Compound & Symmetry & Case & Functional & Remark & Result \\
\hline
BaSrZr2O6 & Amm2 & +3% biaxial strain in the (100) plane, other dimensions held & PBEsol & - & hole mass (harmonic mean over directions) 1.468 m_e; energy relative to the unstrained cell 25.97 meV/atom; mean in-plane stress, positive in tension 8.959 GPa \\
Ba2CaTi3O9 & Cmmm & +3.6% shear strain between [001] and [100] & PBEsol & doubtful & hole mass (harmonic mean over directions) 1.170 m_e \\
GeSi9 & I-4m2 & - & GFN1-xTB (tight binding) & - & hole mass (harmonic mean over directions) 0.284 m_e; shear modulus (Hill average) 45.06 GPa; Young's modulus (Hill average) 114.5 GPa; elastic constant C11 150.3 GPa; elastic constant C12 38.40 GPa \\
thortveitite-type Cd2As2O7 & - & - & PBE & doubtful: the differences between the cells may be largely numerical noise or rounding & hole mass (harmonic mean over directions) 1.711 m_e \\
zircon-type BNbO4 & - & +1.5% shear strain between [110] and [001] & PBEsol & - & hole mass (harmonic mean over directions) 1.910 m_e \\
LiInF4 & R-3m & - & PBE+D3(BJ) & doubtful & hole mass (harmonic mean over directions) 4.463 m_e \\
PAsO4 & Pnma & -3% biaxial strain in the (100) plane & LDA & - & hole mass (harmonic mean over directions) 2.374 m_e; energy relative to the unstrained cell 10.85 meV/atom; mean in-plane stress, positive in tension -5.062 GPa \\
Mo4Se5S3 & Cm & +1% uniaxial strain along [010] & GFN1-xTB (tight binding) & - & hole mass (harmonic mean over directions) 1.245 m_e; energy relative to the unstrained cell 0.737 meV/atom; uniaxial stress, positive in tension 1.206 GPa \\